DFT results

NiP (space group Pbca)
functional: GGA-PBE
remark: doubtful: it includes the strain energy of another functional's geometry
ΔEf: -0.4 eV/atom

rhombohedral Zn₂AsBr (space group R3m, #160)
functional: PBE+D3(BJ)
ΔEf: -0.4 eV/atom

(001) TiO₂-II surface (space group Pbcn, #60), 7.4 Å thick film
functional: GGA-PBE
CBM depth below vacuum: 4.5 eV
experiment: TiO2 (rutile, P42/mnm): electron affinity 4 eV

tetragonal CuAu₃ (space group P4/mmm, #123), Zn_Au center (site 1 of 2), doped at 1 in 24, biaxially strained by +1.5% in the (001) plane
functional: GGA-PBE
mean density of states in a window of roughly ±0.4 eV centred on EF: 0.294 states/eV per atom

SrSi2 (space group P4132), (001) surface, 4.9 Å film
functional: r2SCAN meta-GGA
work function Φ: 3.3 eV

monoclinic Ru₃WO₈ (space group P2/m, #10)
functional: GGA-PBE
length of lattice vector a: 4.629 Å
cell parameter along the b axis: 3.059 Å
c-axis lattice parameter: 9.279 Å

(110) cubic GaLiAu surface (space group F4̄3m, #216), 19.1 Å thick film
functional: GGA-PBEsol
γ_surf: 0.7 J m⁻²

YNbO4 (space group P2/c)
functional: GGA-PBEsol
length of lattice vector a: 5.087 Å
cell parameter along the b axis: 5.389 Å
c-axis lattice parameter: 5.278 Å
mass density: 5.674 g/cm3
nearest-neighbor distance averaged over all atoms: 1.965 Å
lattice parameter β (conventional cell): 96.07 degrees
experiment: YNbO4 (β-fergusonite, C2/c): density 5.57 g/cm³ (calculated from cell)

InSb3Te6 (space group Cm), sheet, 2 layers
functional: PBE+D3(BJ)
remark: doubtful
CBM depth below vacuum: 4.5 eV

(112̄0) hexagonal CuCo surface (space group P6̄m2, #187), 12.3 Å thick film
functional: GGA-PBEsol
γ_surf: 2.3 J m⁻²

orthorhombic AlCo₈NbTi₂ (space group Pmm2, #25)
functional: r2SCAN meta-GGA
remark: doubtful
mean density of states in a window of roughly ±0.4 eV centred on EF: 0.980 states/eV per atom
electron spin polarization in an energy window around EF: -27.02 %
largest local magnetic moment (spin contribution): 1.417 Bohr magnetons

rhombohedral AlYLa₂O₆ (space group R3̄, #148)
functional: MACE-MPA-0 (machine-learned potential)
compression modulus: 147 GPa

RuIrO4 (space group P-421m), neutral Ru-on-Ir antisite, 24-atom cell
functional: GGA-PBEsol
mean density of states in a window of roughly ±0.4 eV centred on EF: 0.525 states/eV per atom

monoclinic BiSb₃Te₆ (space group Cm, #8), Vac_Sb⁰ center (site 2 of 3), 30 atoms per supercell, pure elements as reference
functional: PBEsol+D3
remark: doubtful: it includes the strain energy of another functional's geometry
E_f: 1.9 eV

rhombohedral PbSiC₂ (space group R3m, #160), Bi_Pb center, -1% biaxial strain in the (0001) plane (indexed on the ordered cell), 1 in 7
functional: GGA-PBE
remark: doubtful
ΔE_sub: 0.7 eV

α-PbF₂, Bi_Pb center, site fraction 1/8
functional: GGA-PBE
ΔE_sub: 2.5 eV

cubic MoNa₂O₄, Vac_O⁰ center, 28 atoms per supercell, pure elements as reference
functional: GGA-PBEsol
E_f: 5.2 eV

MgZnO2 (space group R-3m), neutral O vacancy, 28-atom cell
functional: HSE06@PBE
computed max. energy gap near EF: 3.554 eV
computed energy gap between occupied and unoccupied states: 3.554 eV
experiment: Mg0.5Zn0.5O (alloy): band gap 4.5 eV (film, metastable solid solution)

PdSeS (space group P21/c), Sb substituting for S, 1 in 8
functional: SevenNet-l3i5 (machine-learned potential)
remark: doubtful: it includes the strain energy of another functional's geometry
ΔE_sub: 0.1 eV

(111) face-centered cubic Pt surface, 11.5 Å thick film
functional: GGA-PBEsol
mean density of states in a window of roughly ±0.2 eV centred on EF: 2.084 states/eV per atom

Pd4S (space group P-421c), (001) surface, 11.1 Å film
functional: GGA-PBEsol
γ_surf: 1.6 J m⁻²

In4AlSb5 (space group Cm), Si substituting for In (site 1 of 4), 1 in 12
functional: r2SCAN meta-GGA
remark: doubtful
ΔE_sub: 1.5 eV

YOCl (space group P4/nmm), (101) surface, 9.9 Å film
functional: DFT-LDA
computed E_gap: 4.2 eV

diamond-cubic Ge
functional: GGA-PBE
compression modulus: 60 GPa
experiment: bulk modulus 76 GPa (diamond)

(110) thortveitite-type In₂Ge₂O₇ surface, 16.0 Å thick film
functional: HSE06@PBE
computed E_gap: 3.2 eV
experiment: bulk In2Ge2O7 (C2/m): band gap 4.43 eV

rhombohedral PtTe (space group R3̄m, #166), Pt_Te⁰ center, 28 atoms per supercell
functional: rev-vdW-DF2
mean density of states in a window of roughly ±0.4 eV centred on EF: 0.508 states/eV per atom

rock-salt ZnO (space group Fm-3m), neutral O vacancy, 54-atom cell, O-rich
functional: r2SCAN meta-GGA
E_f: 4.6 eV

NiAs-type AlAs (space group P6₃/mmc, #194)
functional: r2SCAN meta-GGA
remark: doubtful
mean density of states in a window of roughly ±0.4 eV centred on EF: 0.175 states/eV per atom

trigonal Sn₂HfS₅Se (space group P3m1, #156), Te_Se center, site fraction 1/4
functional: optB86b-vdW
remark: doubtful: it includes the strain energy of another functional's geometry
ΔE_sub: 0.8 eV

rhombohedral Ti₄WC₅ (space group R3̄m, #166), Ag_Ti center (site 2 of 2), with 25% silver
functional: PW91
mean density of states in a window of roughly ±0.4 eV centred on EF: 0.444 states/eV per atom

orthorhombic Cs₄HFI₂ (space group Cmmm, #65)
functional: GGA-PBE
compression modulus: 9 GPa

WN (space group P63mc)
functional: GGA-PBE
length of lattice vector a: 2.918 Å
c-axis lattice parameter: 6.457 Å
mass density: 13.80 g/cm3
nearest-neighbor distance averaged over all atoms: 2.005 Å
shortest interatomic contact: 2.005 Å
experiment: WN (phase not stated): density 15940 kg/m³